| Formula | Space group | System | Functional | Electron affinity (EA) [eV] |
|---|---|---|---|---|
| GaNbO4 | C2/m | (001) surface, ending in 2 O over Ga, from the bulk band edges | HSE06 | 3.1 |
| (111) CuMnVO4 surface | Cmcm, No. 63 | outermost layer a half-occupied layer of Mn, subsurface O, from the bulk band edges | HSE06 | 3.8 |
| (100) CsP7 surface | Pbcm, No. 57 | outermost layer P, subsurface 2 P, from the bulk band edges | r2SCAN+rVV10 | 3.4 |
| (010) Cu2Fe2Ge4O13 surface | P21/m, No. 11 | outermost layer a half-occupied layer of Cu, subsurface Fe, 4 O, Ge4O5, 4 O, Fe, 2 Cu and Fe, from the bulk band edges | HSE06 | 4.9 |
| (010) ZnAlON surface | Pmc21, No. 26 | outermost layer Zn, subsurface N, from the bulk band edges | HSE06 | 3.3 |
| Cu3GaAl2Se6 | C2 | (001) surface, ending in CuGaSe2 over CuAlSe2 and CuAlSe2, from the bulk band edges | r²SCAN | 4.0 |
| Sc2(SeO3)(SeO4)(TeO3) | P21/c, No. 14 | (001)-oriented surface, outermost layer O, subsurface O, Se and Te, from the bulk band edges | r²SCAN | 3.6 |
| CaScO(BO3) | Pnma, No. 62 | (110)-oriented surface, outermost layer a half-occupied layer of O, subsurface B, from the bulk band edges | HSE06 | 0.4 |